Simulation summary

| Crystal | Space group | Theory | Remark | Energy of mixing from CsNa2F3 and CsLi2F3 in the Immm structure [meV/atom] |
|---|---|---|---|---|
| cesium sodium lithium fluoride Cs2NaLi3F6 | C2 | LDA | doubtful: it includes the strain energy of another functional's geometry | 6.889 |
| cesium sodium lithium fluoride CsNaLiF3 | I4mm | r²SCAN | doubtful: the cell and its end members may not have kept one structure | 9.127 |